crystal  space group  functional  result
HfRh6Y5  Immm, #71  DFT (r2SCAN)  elastic tensor component C44 38.9 GPa; elastic tensor component C55 28.3 GPa; elastic tensor component C66 39.9 GPa
Rh5Ti4Y  P4/mmm, #123  DFT (r2SCAN)  imaginary dielectric function ε2 (interband only) at 3 eV 19; imaginary dielectric function ε2 (interband only) at 5 eV 12
C17H12MnNO4  P-1, #2  r2SCAN+rVV10 shifted to the HSE06 gap  index of refraction at 25° to the a-axis for a wavelength of 589 nm 1.72; index of refraction at 589 nm along a principal axis tilted 20° from b 1.98; refractive index n for 589 nm light polarised at 36° to the c axis 2.12
GeIrS  P2_1/c, #14  DFT (r2SCAN)  electron effective mass 0.82 m_0
As2HfO8Ra  C2/m, #12  DFT (r2SCAN)  number of 2p electrons per oxygen atom in filled states 5.0; band center ε_2p − E_VBM of occupied O states -1.97 eV
Ni4P4Sr3  Immm, #71  DFT (r2SCAN)  avg. Bader vol. (Sr) 16.9 Å3; avg. Bader vol. (Ni) 14.6 Å3; avg. Bader vol. (P) 20.9 Å3
C9H6Cl3NO  P2_1/c, #14  r2SCAN+rVV10  volume 12.1 Å³/atom
CFe2Mo4  Fd-3m, #227  DFT (r2SCAN)  nearest-neighbour Mo–C distance 2.14 Å; nearest-neighbour Mo–Fe distance 2.46 Å
FInO3Te  P2_1/c, #14  r2SCAN+rVV10 shifted to the HSE06 gap  direct absorption edge (α = 1 μm⁻¹) 5.01 eV; calculated E_onset − Eg 0.15 eV; direct absorption edge (α = 10 μm⁻¹) 5.21 eV; linear absorption coefficient (direct transitions, 589 nm) 0.00 per μm; maximum theoretical PV efficiency for a 0.5-micrometer-thick absorber (direct absorption only) 0.0 %
BiNa2NpO6  P2_1/c, #14  DFT (r2SCAN)  number of 5f electrons per neptunium atom in filled states 3.5; band center ε_5f − E_VBM of occupied Np states -2.70 eV; number of 2p electrons per oxygen atom in filled states 4.7; band center ε_2p − E_VBM of occupied O states -2.77 eV
MgMnO5P  Cc, #9  r2SCAN+U  enthalpy of formation -2.56 eV per atom
LaPd2Sr  Amm2, #38  DFT (r2SCAN)  imaginary dielectric function ε2 (interband only) at 0.5 eV 40; imaginary dielectric function ε2 (interband only) at 0.75 eV 17; imaginary dielectric function ε2 (interband only) at 1 eV 12; imaginary dielectric function ε2 (interband only) at 1.25 eV 19; imaginary dielectric function ε2 (interband only) at 1.5 eV 17; imaginary dielectric function ε2 (interband only) at 2 eV 12
As4Fe4TiZr2  Pm, #6  DFT (r2SCAN)  Zr 4d contribution to N(EF) in states per eV per Zr atom 0.43; Ti 3d contribution to N(EF) in states per eV per Ti atom 0.68; Fe 3d contribution to N(EF) in states per eV per Fe atom 0.49; As 4s contribution to N(EF) in states per eV per As atom 0.008; As 4p contribution to N(EF) in states per eV per As atom 0.088
TiTa4Nb5  P4/mmm  DFT (r2SCAN)  ρλ along the worst axis 11.9 ×10⁻¹⁶ Ω m²
N4TaY3  Cmmm, #65  DFT (r2SCAN)  Y 4d contribution to N(EF) in states per eV per Y atom 0.24; Ta 5d contribution to N(EF) in states per eV per Ta atom 0.57; N 2p contribution to N(EF) in states per eV per N atom 0.083
ScAg8Zn2  C2/m  DFT (r2SCAN)  plasma frequency ωp 4.70 eV; √⟨v_F²⟩ 6.89 ×10⁵ m/s; ρ0 × λ 16.4 ×10⁻¹⁶ Ω m²; minimum unscreened plasma frequency 4.24 eV; Drude plasma energy (maximum over directions) 5.19 eV; ρλ product along the best axis 14.1 ×10⁻¹⁶ Ω m²
TbPdZn  P-62m  DFT (r2SCAN)  enthalpy of formation -0.78 eV per atom
C6H12N2S4  C2/m  r2SCAN+rVV10  enthalpy of formation -0.02 eV per atom
YCoSi3  I4mm  DFT (r2SCAN)  enthalpy of formation -0.62 eV per atom
Ag3Al2InSe6  I-4, #82  r2SCAN+rVV10  in-plane electron effective mass m*ab 0.16 m_0; electron effective mass me* along the c direction 0.15 m_0
RbO3  P21/c  DFT (r2SCAN)  net spin moment 0.00 μ_B/atom
PdS  P4_2/mmc, #131  DFT (r2SCAN)  ρλ along the worst axis 519 ×10⁻¹⁶ Ω m²
C12H8CdN8  C2/c, #15  r2SCAN+rVV10  electron effective mass 15.00 m_0
Ba2Sb  Pnma, #62  r2SCAN+rVV10  magnetisation μ0M 0.092 T; spin polarization at EF 44 %